{"compound": "Pb4S2SeTe", "space_group": "#2", "system": "neutral lead vacancy (next to 3 S and 3 Se), 32-atom simulation cell, with respect to the elemental phases", "method": "LAK", "remark": "doubtful: it includes the strain energy of another functional's geometry", "E_f [eV]": 2.66}
{"compound": "Sn2Au5Sb2", "space_group": "#12", "system": "neutral tin vacancy, 27-atom simulation cell, with respect to the elemental phases", "method": "DFT (PBEsol)", "E_f [eV]": 1.08}
{"compound": "Hf4Co7Ge6", "space_group": "Im-3m", "system": "W substituting for Co (6-fold site), 1 in 14", "method": "DFT (PBEsol)", "N(E) within ~0.4 eV of EF [states/eV per atom]": 0.485}
{"compound": "V2ZrTe6", "system": "phosphorus dopant on a tellurium site (next to 2 V and 1 Zr) in a sheet, sublattice concentration 1/18", "method": "HISS", "remark": "doubtful", "cell spin magnetic moment [μB]": 8.732}
{"compound": "Sn2Au2CuAg", "space_group": "#67", "system": "(010) facet, t_film = 13.3 Å", "method": "DFT (PBEsol)", "N(E) within ~0.2 eV of EF [states/eV per atom]": 0.421}
{"compound": "HfPd", "space_group": "Cmcm", "system": "Ag substituting for Pd, 1 in 12", "method": "DFT-LDA", "remark": "doubtful: it includes the strain energy of another functional's geometry", "substitution energy [eV]": 1.63}
{"compound": "Zn3S2Se", "space_group": "Pm", "system": "neutral S vacancy (site 1 of 4), 24-atom cell", "method": "DFT (PBEsol)", "calculated largest energy gap near the Fermi level [eV]": 1.376, "calculated HOMO-LUMO energy gap ΔEHL [eV]": 1.376}
{"compound": "galena (PbS)", "space_group": "#225", "system": "(110) facet, t_film = 6.3 Å", "measured": "PbS (Fm-3m): work function = 4.8 eV", "method": "DFT (r2SCAN)", "work function [eV]": 4.40}
{"compound": "NiCoSi", "space_group": "#62", "system": "(001) facet, t_film = 14.0 Å", "method": "HISS", "remark": "doubtful: it includes the strain energy of another functional's geometry", "surface formation energy [J/m²]": 2.34}
{"compound": "Mo2VTaS6Se2", "space_group": "#6", "method": "DFT (PBEsol)", "net magnetization [μ_B/atom]": 0.07}
{"compound": "NiRu4Zr5", "space_group": "#123", "system": "(110) facet, t_film = 6.8 Å", "method": "hybrid DFT (HSE06)", "calculated bandgap energy [eV]": 0.00}
{"compound": "Po3Bi2", "space_group": "#166", "system": "2D sheet, 1 monolayer", "method": "rev-vdW-DF2", "conduction band minimum below the vacuum level [eV]": 4.63}